{"formula": "Pt5Au4", "sg": "I4/mmm", "case": "(100)-oriented surface, 8.5 Å thin film", "xc": "HSE", "remark": "doubtful: it includes the strain energy of another functional's geometry", "surface energy [J/m²]": 1.71}
{"formula": "PdTeSe", "sg": "P21/m", "case": "(010) surface, 7.8 Å film", "xc": "HSE", "remark": "doubtful: it includes the strain energy of another functional's geometry", "surface energy [J/m²]": 0.61}
{"formula": "Ta2Rh3", "sg": "Fdd2", "case": "(010) surface, 13.1 Å film", "xc": "PET-OMat-S (machine-learned potential)", "surface energy [J/m²]": 2.52}
{"formula": "AgAlSe2", "sg": "R-3m", "case": "(11-20)-oriented surface, 7.4 Å thin film", "xc": "r²SCAN", "surface energy [J/m²]": 0.18}
{"formula": "Na2ScO6I", "sg": "R-3", "case": "(11-20)-oriented surface, 5.5 Å thin film", "xc": "GGA-PBEsol", "surface energy [J/m²]": 1.16}
{"formula": "CsAlCl4", "sg": "Pnma", "case": "(100)-oriented surface, 5.8 Å thin film", "xc": "r²SCAN", "surface energy [J/m²]": 0.08}
{"formula": "Cd5HgO6", "sg": "C2/m", "case": "(010)-oriented surface, 10.0 Å thin film", "xc": "r²SCAN", "surface energy [J/m²]": 1.50}
{"formula": "LiVSi2O6", "sg": "C2/c", "case": "(110) surface, 12.5 Å film", "xc": "r²SCAN", "surface energy [J/m²]": 0.91}
{"formula": "RhCu4Zn5", "sg": "P4/mmm", "case": "(101)-oriented surface, 11.6 Å thin film", "xc": "HSEsol", "remark": "doubtful: it includes the strain energy of another functional's geometry", "surface energy [J/m²]": 1.79}
{"formula": "Hf2CoSi2", "sg": "C2/m", "case": "(010)-oriented surface, 3.8 Å thin film", "xc": "PET-OMat-S (machine-learned potential)", "surface energy [J/m²]": 2.26}
{"formula": "NbIr3", "sg": "Pm-3m", "case": "(311) surface, 4.7 Å film", "xc": "r²SCAN", "surface energy [J/m²]": 3.18}
{"formula": "Sc5MnCu4", "sg": "P4/mmm", "case": "(110)-oriented surface, 9.0 Å thin film", "xc": "HISS", "remark": "doubtful: it includes the strain energy of another functional's geometry", "surface energy [J/m²]": 1.26}
{"formula": "Hf2CN4", "sg": "P-3m1", "case": "(10-11)-oriented surface, 5.7 Å thin film", "xc": "HISS+SOC", "remark": "doubtful: it includes the strain energy of another functional's geometry", "surface energy [J/m²]": 0.97}
{"formula": "Al5AsSb4", "sg": "Imm2", "case": "(100)-oriented surface, 4.3 Å thin film", "xc": "r2SCAN+rVV10", "remark": "doubtful: it includes the strain energy of another functional's geometry", "surface energy [J/m²]": 0.65}
{"formula": "Al5PSb4", "sg": "I-4", "case": "(100) surface, 14.2 Å film", "xc": "HSE", "remark": "doubtful: it includes the strain energy of another functional's geometry", "surface energy [J/m²]": 1.11}
{"formula": "In3Al2PSb4", "sg": "R3m", "case": "(11-20)-oriented surface, 8.8 Å thin film", "xc": "PET-MAD-S 1.6 (machine-learned potential)", "surface energy [J/m²]": 0.52}
{"formula": "Ni4AgAl5", "sg": "P4/mmm", "case": "(110)-oriented surface, 6.1 Å thin film", "xc": "LDA", "remark": "doubtful: it includes the strain energy of another functional's geometry", "surface energy [J/m²]": 1.80}
{"formula": "AgAl3", "sg": "P4/nmm", "case": "(001)-oriented surface, 15.8 Å thin film", "xc": "EAM (force field)", "surface energy [J/m²]": 1.06}
{"formula": "NaMn3O6", "sg": "C2/m", "case": "(010) surface, 4.2 Å film", "xc": "SOGGA", "remark": "doubtful: it includes the strain energy of another functional's geometry", "surface energy [J/m²]": 1.41}
{"formula": "CaAuSb", "sg": "P63mc", "case": "(11-20) surface, 4.6 Å film", "xc": "rVV10", "remark": "doubtful: it includes the strain energy of another functional's geometry", "surface energy [J/m²]": 0.83}
{"formula": "Mg2Cd3Se2Te3", "sg": "Cm", "case": "(010)-oriented surface, 8.9 Å thin film", "xc": "PET-MAD-S 1.6 (machine-learned potential)", "surface energy [J/m²]": 0.35}
{"formula": "V2Mo3Cr4", "sg": "P-3m1", "case": "(10-10)-oriented surface, 10.9 Å thin film", "xc": "r²SCAN", "surface energy [J/m²]": 3.38}
{"formula": "HfTiInN", "sg": "P-3m1", "case": "(11-20)-oriented surface, 7.9 Å thin film", "xc": "PET-MAD-S 1.6 (machine-learned potential)", "surface energy [J/m²]": 1.91}
{"formula": "Ni3Au2CuSn6", "sg": "P-3m1", "case": "(10-10) surface, 10.6 Å film", "xc": "GGA-PBEsol", "surface energy [J/m²]": 1.06}
{"formula": "Li2InSbSe4", "sg": "I-4m2", "case": "(100)-oriented surface, 5.6 Å thin film", "xc": "GGA-PBEsol", "surface energy [J/m²]": 0.18}
{"formula": "full-Heusler Ba2AuSb", "case": "(110)-oriented surface, 14.3 Å thin film", "xc": "optB86b-vdW", "remark": "doubtful: it includes the strain energy of another functional's geometry", "surface energy [J/m²]": 0.61}
{"formula": "CsLiSnCl6", "sg": "P312", "case": "(11-20) surface, 13.0 Å film", "xc": "r²SCAN", "surface energy [J/m²]": 0.23}
{"formula": "MoPd2", "sg": "Cmcm", "case": "(100)-oriented surface, 8.2 Å thin film", "xc": "vdW-DF3-opt1", "remark": "doubtful: it includes the strain energy of another functional's geometry", "surface energy [J/m²]": 2.58}
{"formula": "ZrMoSi", "sg": "Pnma", "case": "(010)-oriented surface, 3.5 Å thin film", "xc": "GGA-PBEsol", "surface energy [J/m²]": 2.55}
{"formula": "SrCl4", "sg": "P-1", "case": "(100)-oriented surface, 20.3 Å thin film", "xc": "r²SCAN", "surface energy [J/m²]": 0.19}
{"formula": "TiNi4P2", "sg": "P42/mnm", "case": "(001)-oriented surface, 3.5 Å thin film", "xc": "SOGGA", "remark": "doubtful: it includes the strain energy of another functional's geometry", "surface energy [J/m²]": 2.29}
{"formula": "ScRhCoIn", "sg": "F-43m", "case": "(110)-oriented surface, 6.6 Å thin film", "xc": "GGA-PBEsol", "surface energy [J/m²]": 1.73}